| compound | space group | case | method | remark | result |
|---|---|---|---|---|---|
| InZr2N | P6_3/mmc, hexagonal | phosphorus replacing nitrogen, 12.5% P substitution | DFT-PBEsol | - | mean density of states in a window of roughly ±0.4 eV centred on EF 0.410 states/eV per atom |
| Pd5Au2Cu | I4/mmm | Pt substituting for Au, 25% Pt | hybrid DFT (HSE06) | doubtful: the k-mesh, or the interpolation on it, may be too coarse | mean density of states in a window of roughly ±0.4 eV centred on EF 0.692 states/eV per atom |
| WNbSi3C5 | P3m1, trigonal | tantalum replacing niobium, substitution level 1/4 | DFT-PBEsol | - | mean density of states in a window of roughly ±0.4 eV centred on EF 0.299 states/eV per atom |
| Sr2Au3AgAl4 | C222 | - | r2SCAN+SOC | - | mean density of states in a window of roughly ±0.4 eV centred on EF 0.449 states/eV per atom |
| Ti2TaMoS8 | Imm2 | neutral S vacancy (site 1 of 4), 24-atom cell | r2SCAN+D3(BJ) | - | mean density of states in a window of roughly ±0.4 eV centred on EF 0.449 states/eV per atom |
| Zr3Ge2 | P4/mbm, tetragonal | hafnium replacing zirconium (4-fold site), substitution level 1/18 | HSE03 | - | mean density of states in a window of roughly ±0.4 eV centred on EF 0.622 states/eV per atom |
| SnFe3Ta2 | P6_3/mmc, hexagonal | neutral tin-site vacancy, 36-site supercell | DFT (r2SCAN) | - | mean density of states in a window of roughly ±0.4 eV centred on EF 0.798 states/eV per atom; DOS spin polarization near EF 30.07 %; total spin moment ms of the cell 37.19 Bohr magnetons; maximum spin magnetic moment on a single atom 2.442 Bohr magnetons |
| ZnPd2Zr3 | P4mm, tetragonal | indium replacing palladium (13-fold site), substitution level 1/8 | hybrid DFT (HSE06) | - | mean density of states in a window of roughly ±0.4 eV centred on EF 0.521 states/eV per atom |